| Formula | Symmetry | Case | Theory | Remark | Result |
|---|---|---|---|---|---|
| monoclinic hafnium oxide | - | nearest-neighbor Nb$_\text{Hf}$–V$_\text{O}$ pair, on the O site with 4 Hf neighbours at a mean 2.20 Å, net spin 2 μB at charge -1 and 1 μB at charge -2 | DD-r2SCAN + one-dimensional multiphonon theory with HSE06 coupling | such values missed their lab check badly, and real capture can be far faster | direct nonradiative multiphonon electron capture cross section at T = 300 K, initial charge state -1 6.8e-17 cm² |
| 4H-silicon carbide | - | nearest-neighbor P$_\text{Si}$–H$_\text{i}$ pair, on the hexagonal site of Si, net spin 1 μB at charge +1 and 0 μB at charge 0, in a metastable form at charge +1 | r2SCAN + one-dimensional multiphonon theory with HSE06 coupling | one charge is never the lowest (negative U); the carrier changes its orbital on the way; other routes probably dominate; such values missed their lab check badly, and real capture can be far faster | direct nonradiative multiphonon electron capture cross section at T = 300 K, initial charge state +1 1.1e-21 cm² |
| wurtzite gallium nitride | P6$_3$mc | Pt$_\text{i}$, net spin 0 μB at charge +4 and 1 μB at charge +3 | HISS + one-dimensional multiphonon theory with HSE06 coupling | one charge is never the lowest (negative U); the carrier changes its orbital on the way; the repulsion is overstated; such values missed their lab check badly, and real capture can be far faster | direct MPE hole capture cross section at 300 K (initial charge +3) 2.9e-24 cm² |
| beta-Si3N4 | P63/m | Cr on Si's site, net spin 2 μB at charge 0 and 3 μB at charge -1 | r2SCAN + one-dimensional multiphonon theory with HSE06 coupling | other routes probably dominate; depends on where the coupling is taken; such values missed their lab check badly, and real capture can be far faster | direct MPE hole capture cross section at 300 K (initial charge -1) 5.1e-21 cm² |